Computed values

With DFT (r2SCAN), we obtain for one-dimensional long-period superstructure PdCu3 [P4/mmm] a crystal density of 9.96 g/cc, a ΔE vs. competing phases of -14 meV atom⁻¹, a cohesive energy per atom of 4.05 eV atom⁻¹ and a density of states at the Fermi level of 0.26 per eV per atom.
Calculations on a (10-11)-oriented surface of Ac-Ir-Ga compound AcIr3Ga2 [P6/mmm] with DFT (r2SCAN) yield a γ_surf of 1.65 J/m².